Computed values

## CdO (Fm-3m)
DFT (r2SCAN) results
remark: doubtful: so small a gap may close between the k-points
theoretical band gap: 0.1 eV
experimental value: optical gap 2.1 eV (mostly optical gaps, may exceed electronic gap)